At the hybrid DFT (HSE06) level, orthorhombic ordered Mg0.25Cd0.75Se0.75Te0.25 (space group Pmm2, #25) shows a theoretical band gap of 0.00 eV.

At the hybrid DFT (HSE06) level, CrAlF6 (space group P4/mmm) (spins 120° spiral) shows a theoretical band gap of 5.28 eV.

According to RS-DDH, trigonal Cd1 Mg1 Te6 Zn4 (space group P3m1, #156) has a theoretical band gap of 1.86 eV.

At the r2SCAN+rVV10 level, trigonal O9 Pb1 Sn2 Sr3 (space group P-3m1, #164) shows a theoretical band gap of 0.95 eV.

At the r2SCAN+rVV10 level, Mo2WIr3AlGe2 (space group Pm) shows a theoretical band gap of 0.00 eV.

At the DFT (r2SCAN) level, tetragonal Hg3 S2 Se1 (space group P-4m2, #115) (P-4m2-ordered, unlike-pair fraction 44%) shows a theoretical band gap of 0.00 eV.

According to DFT-PBEsol, tetragonal Fe4 Pd3 Pt1 (space group I4/mmm, #139) (FM spin arrangement) has a theoretical band gap of 0.00 eV.

According to DFT-PBEsol, monoclinic Ga2 Se7 Si2 (space group C2/m, #12) has a theoretical band gap of 0.00 eV.

According to DFT (LDA), tetragonal As1 Co1 La1 (space group I41md, #109) (with the lattice vectors of LaPtAs) has a theoretical band gap of 0.00 eV.

At the hybrid DFT (HSE06) level, Fe2Al3Sn (space group Fd-3m) shows a theoretical band gap of 0.00 eV.

According to GW (G0W0@HSE06), trigonal Br2 Cl1 Rb3 (space group P-3m1, #164) has a theoretical band gap of 7.46 eV.

According to hybrid DFT (HSE06), SrCaFeGeO6 (space group F-43m) (on the lattice of SrCaFeSnO6) has a theoretical band gap of 0.00 eV.

At the rev-vdW-DF2 level, orthorhombic C1 F4 (space group Cmc21, #36) (at 1 GPa) shows a theoretical band gap of 9.35 eV.

According to hybrid DFT (HSE06), orthorhombic C4 Mo1 Si3 (space group Amm2, #38) (at 6 GPa) has a theoretical band gap of 0.00 eV.

At the hybrid DFT (HSE06) level, hexagonal Ge1 Ru2 (space group P-62m, #189) shows a theoretical band gap of 0.00 eV.

According to TM, orthorhombic Ir1 Nb2 O8 Ru1 (space group Imm2, #44) (+1% (001) biaxial strain) has a theoretical band gap of 0.00 eV.

At the hybrid DFT (HSE06) level, monoclinic Ge2 Mn5 (space group C2/c, #15) shows a theoretical band gap of 0.00 eV.

At the MS2 level, InSbSe2 (space group C2/m) shows a theoretical band gap of 0.40 eV.

According to HSE06+D3, rhombohedral C3H12GaN (space group R3m, #160) has a theoretical band gap of 6.85 eV.

At the MVS level, trigonal Cu2 Mg3 P4 Zn2 (space group P-3m1, #164) (-2.4% uniaxial deformation along [11-20]) shows a theoretical band gap of 0.00 eV.

According to hybrid DFT (HSE06), orthorhombic ordered AlAs0.8Sb0.2 (space group Imm2, #44) has a theoretical band gap of 1.54 eV.

At the MS-B86bl level, Mn6FeInO2 (space group Fm-3m) shows a theoretical band gap of 0.00 eV.

According to hybrid DFT (HSE06), Zr3Si5C8 (space group P3m1) has a theoretical band gap of 1.42 eV.

According to DFT (LDA), tetragonal Ag4 F2 Se1 (space group I4/mmm, #139) has a theoretical band gap of 0.66 eV.

According to rev-vdW-DF2, TiPt4S4Se6 (space group P3m1) (+2.25% shear strain between [1-100] and [0001]) has a theoretical band gap of 0.00 eV.

According to GW (G0W0@PBE), orthorhombic ordered Si0.5Ge0.5O2 (space group Cmmm, #65) has a theoretical band gap of 5.70 eV.

At the hybrid DFT (HSE06) level, LaY2B6 (space group R-3m) (+2% biaxial strain in the (0001) plane) shows a theoretical band gap of 0.00 eV.

At the PBEsol+DMFT level, orthorhombic B4 Mn3 (space group Immm, #71) (-2.4% (100) biaxial strain) shows a theoretical band gap of 0.00 eV. Experimentally, unstrained B4 Mn3 (Immm) has a band gap of 0 eV (metallic, no gap).

According to hybrid DFT (HSE06), cubic Ga1 Rh2 Ti1 (space group Fm-3m, #225) has a theoretical band gap of 0.00 eV.

According to AM05+SOC, cubic Mg1 Rh2 S4 (space group Fd-3m, #227) (with the lattice vectors of MnRh2S4) has a theoretical band gap of 0.88 eV.

At the hybrid DFT (HSE06) level, zinc blende BeTe (+2.4% uniaxial deformation along [110]) shows a theoretical band gap of 2.49 eV. In experiments on unstrained BeTe (F-43m), the band gap is 2.8 eV (indirect).

At the PBEsol+DMFT level, monoclinic Co2 In2 Pd3 (space group C2/m, #12) (-1.5% (100) biaxial strain) shows a theoretical band gap of 0.00 eV.